DFT results

1. CaYZn10 in Pmmm, neutral Zn vacancy (site 2 of 5), 24-atom cell: DFT-r2SCAN mean density of states in a window of roughly ±0.4 eV centred on EF 0.328 states/eV per atom
2. Ca2Fe2Ge2N in C2/m, (010) surface, 3.9 Å film: DFT-r2SCAN average nearest-neighbor distance ⟨dNN⟩ 2.078 angstrom, z_max − z_min of the slab's atomic positions 2.381 angstrom, separation of the closest pair of atoms 1.677 angstrom
3. AlB3N4 in P-43m, v_{N} (q = 0), 64-atom supercell: DFT-PBEsol net spin magnetisation per cell 0.999 μB, highest spin moment of any atom 0.115 μB
4. Zn3S2Se in P3m1: DFT-PBEsol lattice parameter along the a axis 3.856 angstrom, length of lattice vector c 9.454 angstrom
5. BiInTe2 in R-3m: DFT-r2SCAN lattice parameter along the a axis 4.550 angstrom, length of lattice vector c 22.58 angstrom, crystallographic density Dx 7.127 g/cm³, average nearest-neighbor distance ⟨dNN⟩ 3.209 angstrom, separation of the closest pair of atoms 3.187 angstrom
6. Ba4AsP in P4/mmm: DFT-r2SCAN mean density of states in a window of roughly ±0.2 eV centred on EF 0.609 states/eV per atom
7. PdRhAs in P-62m, (10-10) surface plane, film thickness 5.6 Å: DFT-HSE06 mean density of states in a window of roughly ±0.2 eV centred on EF 0.228 states/eV per atom
8. YWC2 in Pnma, (110) surface, 5.8 Å film: HSE12s+SOC (remark: doubtful: it includes the strain energy of another functional's geometry) surface energy 2.40 J/m²
9. Ca4PtAu, (001) film, about 11 Å thick (on the ordered crystal's own axes), with Eu for the outermost Ca: DFT-r2SCAN net magnetization 0.63 μ_B/atom
10. Ni6CoHf2, thin film exposing the (001) face, thickness t ≈ 12 Å (ordered-cell indices): DFT-PBEsol lattice parameter along the a axis 4.608 angstrom, unit cell dimension b 8.067 angstrom, average nearest-neighbor distance ⟨dNN⟩ 2.430 angstrom, z_max − z_min of the atomic positions 9.952 angstrom
11. Au10VNb in C2/m: DFT-HSE06 (remark: not the ground state) calculated bandgap 0.00 eV
12. HfSnPtS6 in P312: r²SCAN+rVV10 (remark: doubtful) harmonic mean of the directional hole effective masses 1.108 m0